r2SCAN+rVV10 predicts that triclinic C₂₄H₃₀O₁₈P₆Tb₂ (P-1, No. 2) has a hole mass m_h at 3° off the b-axis of 2.1 m0, a hole effective mass at 19° from the normal to the ab plane of 30 m0 and a hole effective mass at 27° from [1−11] of 40 m0.

r²SCAN gives cubic Rb₂GdIrO₆ (Fm-3m, No. 225) (remark: With all its spins parallel, the crystal lies 30 meV per spin above this order in r2SCAN, which is far more than in the model. So its spins don't follow the model, and none of these values can be relied on) an avg. spin mag. moment per Gd (own + induced) of 5.66 Bohr magnetons.

r²SCAN predicts that monoclinic Ir₃In₂Sn₂ (C2/m, No. 12) has an unscreened plasma energy of the conduction electrons of 4.07 eV, a lowest bare plasma energy over all polarisations of 2.70 eV, a lowest plasmon frequency of 14.19 eV, a −ε′/ε″ (633 nm) of 0.19, a fraction of incident sunlight absorbed by an opaque specimen of 42 % and a T_lum (film thickness 10 nm) of 33 %.

r²SCAN predicts that monoclinic Li₂B₆O₉F₂ (Cc, No. 9) has an electron effective mass of 0.66 m0.

r²SCAN gives orthorhombic Sr₂NiGa₃ (Pmm2, No. 25) a heat of formation of -0.42 eV/atom.

r²SCAN gives monoclinic Fe₃Pt₇ (C2/m, No. 12) a heat of formation of -0.27 eV/atom.

r²SCAN gives monoclinic La₄RuAu₃ (Pm, No. 6) an ε_2 at 3 eV excluding the intraband (Drude) term of 10 and an ε_2 at 5 eV excluding the intraband (Drude) term of 6.9.

r2SCAN+rVV10 predicts that Ba6AuP3 (P21/m) has a hole effective mass along [001] of 0.67 m0, a m*_h,b of 2.1 m0 and a hole effective mass perpendicular to the bc plane of 3.0 m0.

r2SCAN+rVV10 predicts that monoclinic Rb₂LaScS₄ (P2/m, No. 10) has a principal EFG component V_zz at the La site of 7.95 ×10²¹ V/m², a quadrupole asymmetry parameter for lanthanum of 0.77, a magnitude of the La quadrupole coupling constant of 39.6 MHz, a highest nuclear quadrupole resonance frequency of lanthanum of 7.94 MHz, a principal EFG component V_zz at the Sc site of 1.35 ×10²¹ V/m² and a quadrupole asymmetry parameter for scandium of 0.58.

r2SCAN+rVV10 gives monoclinic LiAgIn₂I₄ (P2/m, No. 10) an average QTAIM charge of Li of 0.91 e, an average QTAIM charge of Ag of 0.40 e, an average QTAIM charge of In of 0.62 e and an average QTAIM charge of I of -0.64 e.

HSE gives orthorhombic CsGdZnO₃ (Cmcm, No. 63) a calculated band gap of 4.38 eV.

r2SCAN+rVV10 gives monoclinic RbTlGeSe₃ (C2/m, No. 12) a heat of formation of -0.74 eV/atom.

r2SCAN shifted to the HSE06 gap + SOC gives cubic Cs₂LiIr(CN)₆ (Fm-3m, No. 225) a direct absorption onset at α = 10 μm⁻¹ of 6.87 eV, a coefficient of direct absorption for 589 nm light of 0.00 per μm and a theoretical maximum power conversion efficiency of a 0.5 μm thick solar cell from direct absorption of 0.0 %.

r2SCAN+rVV10 predicts that orthorhombic Ca₃GaSb₃ (Cmce, No. 64) has an electron effective mass of 0.41 m0.

r²SCAN predicts that CaLa2Pd4Ge3 (P-4m2) has an orbital-resolved DOS at E_F for Ca 3d (eV⁻¹ per Ca atom) of 0.30, an orbital-resolved DOS at E_F for La 5d (eV⁻¹ per La atom) of 0.76, an orbital-resolved DOS at E_F for La 4f (eV⁻¹ per La atom) of 0.11, an orbital-resolved DOS at E_F for Pd 4d (eV⁻¹ per Pd atom) of 0.27, an orbital-resolved DOS at E_F for Ge 4s (eV⁻¹ per Ge atom) of 0.034 and an orbital-resolved DOS at E_F for Ge 4p (eV⁻¹ per Ge atom) of 0.63.

r2SCAN+U gives rhombohedral LiBi₂MnO₆ (R3, No. 146) a net spin moment of 0.00 Bohr magnetons per atom.